DFT results

Compound & Symmetry & Case & Theory & Remark & Result \\
\hline
η-AuSn₄ & No. 68 & - & MVS & - & density of states within about 0.2 eV of the Fermi energy 0.350 states/eV per atom \\
CdNbO₆Ta & No. 8 & - & MACE-MPA-0 (machine-learned potential) & - & Hill shear modulus 43.10 GPa; VRH-averaged elastic modulus E 113.3 GPa; max. Γ phonon freq. (computed cell) 812.7 cm^-1; energy of mixing ΔE_mix (reference states: CdTa₂O₆ and CdNb₂O₆, both in space group C2/m) -0.753 meV atom⁻¹; Poisson's ratio (Voigt–Reuss–Hill average) 0.314; aggregate compressional wave velocity VP 4.993 km s⁻¹ \\
C₄MnMo₅N₄Ru₂ & No. 8 & dopant pair: middle & PET-OMat-S (machine-learned potential) & doubtful: the cells may differ in a second way, such as a distortion that only some of them made, so their differences needn't come from the stated change & E(pair) − E(isolated defects) -0.397 eV \\
Br₃CsIn & No. 148 & - & LDA & - & mh* (harmonic average over directions) 0.533 m_0 \\
AlNi₄Zn & No. 12 & - & r2SCAN & - & density of states within about 0.2 eV of the Fermi energy 0.753 states/eV per atom \\
HgK₂Te₂ & No. 12 & - & r2SCAN & - & formation enthalpy -0.88 eV per atom \\
C₅Nb₂Ta₂ & No. 8 & - & r2SCAN & - & formation enthalpy -0.22 eV per atom \\
GePdSe₃ & No. 12 & - & r2SCAN+rVV10 & - & cell length a 14.77 Å; b-axis length 3.639 Å; c 9.462 Å; crystallographic density Dx 5.647 g cm⁻³; average nearest-neighbor distance 2.392 Å; β (conventional cell) 105.8 deg \\
FeMgO₂ & No. 123 & - & r2SCAN & - & density of states within about 0.4 eV of the Fermi energy 0.510 states/eV per atom; electron spin polarization in an energy window around EF -99.98 %; maximum atom-resolved spin moment 3.659 Bohr magnetons; energy of mixing ΔE_mix (reference states: FeO and MgO, both in space group Fm3̄m) 51.97 meV atom⁻¹ \\
Ba3Ta2TiO9 & P-3m1 & N substituting for O (next to 2 Ta), 1 in 27 & PBEsol & - & density of states within about 0.4 eV of the Fermi energy 0.216 states/eV per atom \\
As₂In₆N₃P & No. 8 & neutral P on the N site (PN) (site 1 of 3), 36-atom simulation cell & optB88-vdW & - & calculated highest occupied to lowest unoccupied eigenvalue gap 0.000 eV \\
rhombohedral trinickel carbide & - & - & PBEsol+DMFT & - & max. long-lived d moment (PM state) 0.068 Bohr magnetons; largest equal-time local magnetic moment of any d shell 1.051 Bohr magnetons \\
TaNb3Mo4 & Pmmm & W substituting for Mo (next to 4 Nb and 4 Ta), 1 in 16 & r2SCAN & - & density of states within about 0.4 eV of the Fermi energy 0.694 states/eV per atom \\
Ni2InGa2 & - & (10-10) film, about 11 Å thick (on the ordered crystal's own axes), with Zn for the outermost Ga & LDA & - & WF 4.74 eV \\
PdZn₇ & No. 225 & neutral Pd on the Zn site (PdZn) (next to 2 Pd and 10 Zn), 32-atom simulation cell & PBEsol & - & density of states within about 0.4 eV of the Fermi energy 0.229 states/eV per atom \\
V2RhPt & Cmmm & neutral V vacancy, 32-atom cell, from the pure elements & SevenNet-l3i5 (machine-learned potential) & - & energy of formation 1.46 eV \\